According to r2SCAN+rVV10, a C atom (in a molecule with no bond to the surface; bonded to 3 H and C) of intact adsorbed acetic acid on α-cristobalite SiO2(101) with OSiMe3 and OH coverages of 2.4 and 2.4 nm⁻² (coverage 0.61 per nm²) (remark: one of several forms of this termination; at best metastable, as a reacted form is lower) has a bond distance R(C–H) of 1.09 Å, a r(C-C) of 1.50 Å and a height relative to the topmost heavy atom of the surface before adsorption of 0.5 Å. At the r2SCAN+rVV10 level, a C atom (in C3H7AlO; bonded to 3 H and C; one of 2 alike) of the adsorbed product of the step O-H* + O-AlMe(OiPr)* → (O)2Al(OiPr)* + CH4 (earlier: AlMe2(OiPr) monomer binds at O-H and loses Me as CH4) on hydroxylated α-Al2O3 (0001) facet with bridge-bonded OH at a surface concentration of 15.3/nm² (coverage 0.73 per nm²) (remark: the product may have lower forms) shows a bond distance R(C–H) of 1.09 Å, a r(C-C) of 1.52 Å and a height relative to the topmost heavy atom of the surface before adsorption of 4.5 Å. At the r2SCAN+rVV10 level, a C atom (in C14H16Ru; bonded to H, 2 C and Ru; one of 5 alike) of reacted Ru(EtCp)2 (split into C14H16Ru (on Ru) and 2 × H (on Ru)) on pristine ruthenium (0001) substrate (coverage 0.99 per nm²) (remark: other products may be lower) shows a bond distance R(C–H) of 1.09 Å, a d_min(C–C) of 1.42 Å, a d_max(C–C) of 1.46 Å, a bond distance R(C–Ru) of 2.21 Å and a height relative to the topmost heavy atom of the surface before adsorption of 2.6 Å.